r2SCAN gives monoclinic WO3 (P21/c) (remark: doubtful) a directional harmonic mean hole mass ⟨1/mh*⟩⁻¹ of 1.874 m_e.

SG4 predicts that monoclinic Cd3SbI3 (Pm) has a directional harmonic mean hole mass ⟨1/mh*⟩⁻¹ of 0.209 m_e.

LDA gives monoclinic Rb2KI3Br6 (C2/m) (remark: doubtful) a directional harmonic mean hole mass ⟨1/mh*⟩⁻¹ of 1.380 m_e.

r2SCAN gives MgPb4S3Se2 (I4/mmm) a directional harmonic mean hole mass ⟨1/mh*⟩⁻¹ of 0.197 m_e.

r²SCAN+rVV10 gives monoclinic Hf2PtSe4Te2 (Cm) a directional harmonic mean hole mass ⟨1/mh*⟩⁻¹ of 0.387 m_e.

mBJ predicts that orthorhombic BaSrZr2O6 (Amm2) (-2% biaxial strain in the (100) plane) (remark: doubtful: the result may have an error that comes from the set-up or the analysis) has a directional harmonic mean hole mass ⟨1/mh*⟩⁻¹ of 1.481 m_e.

PBEsol predicts that orthorhombic Ga2SeTe2 (Imm2) (+0.75% uniaxial strain along [100]) (remark: doubtful) has a directional harmonic mean hole mass ⟨1/mh*⟩⁻¹ of 0.281 m_e.

r2SCAN predicts that monoclinic PbSnMgSe3 (P21/m) has a directional harmonic mean hole mass ⟨1/mh*⟩⁻¹ of 0.405 m_e.

r2SCAN gives monoclinic Li3POSe3 (Cm) a directional harmonic mean hole mass ⟨1/mh*⟩⁻¹ of 1.053 m_e.

r²SCAN+rVV10 predicts that monoclinic C2N2O6S2 (C2/c) (remark: doubtful) has a directional harmonic mean hole mass ⟨1/mh*⟩⁻¹ of 6.468 m_e.

MGGAC gives α-quartz GeO2 (P3121) (-3% uniaxial strain along [0001], other dimensions held) (remark: doubtful) a directional harmonic mean hole mass ⟨1/mh*⟩⁻¹ of 3.679 m_e.

r²SCAN+D3(BJ) gives trigonal Ga7AlTe3Se5 (P3m1) a directional harmonic mean hole mass ⟨1/mh*⟩⁻¹ of 0.317 m_e.

PBEsol predicts that half-Heusler YNiSb (+0.8% biaxial strain in the (001) plane) (remark: doubtful: the gap is so narrow that the bands may be inverted) has a directional harmonic mean hole mass ⟨1/mh*⟩⁻¹ of 0.261 m_e.

r2SCAN predicts that hexagonal Mg4Nb2Se9 (P63/m) has a directional harmonic mean hole mass ⟨1/mh*⟩⁻¹ of 0.447 m_e.

LDA gives monoclinic AgVI4 (C2) (remark: doubtful) a directional harmonic mean hole mass ⟨1/mh*⟩⁻¹ of 1.902 m_e.

r2SCAN gives orthorhombic Pb4SSeTe2 (Imm2) a directional harmonic mean hole mass ⟨1/mh*⟩⁻¹ of 0.247 m_e and a ΔE vs. P4/mmm order of -16.58 meV/atom.